Q: What does HSE06 on r²SCAN geometries give for an O atom (bonded to 2 Ga and 1 Zn; 2.56 Å from the defect) at an O vacancy holding one H (charge -1; as H on metal; the missing O was bonded to 1 In and 2 Ga; nearest metals Ga at 1.4 Å, In at 1.9 Å, Ga at 2.1 Å, In at 3.4 Å and Ga at 3.5 Å) in In-Ga-Zn oxide (amorphous, 1:4:1 metal atomic ratio) (remark: such values missed their lab check; a learned potential made the glass; metals trap two of the electrons, and in HSE06 such forms are almost never as stable as charge +1; the sign means little, as η is near 1)?
A: The ¹⁷O quadrupole coupling C_Q (eQV_zz/h) is -4.12 MHz.

Task: estimate the RPBE//rev-vdW-DF2 result for SiCl2OH adspecies on the Si termination of Mo3Si(110) (remark: the same calculation in rev-vdW-DF2 missed its lab check).
Answer: formation energy relative to H2O(g), SiH4(g), HCl(g) and H2(g) -2.57 eV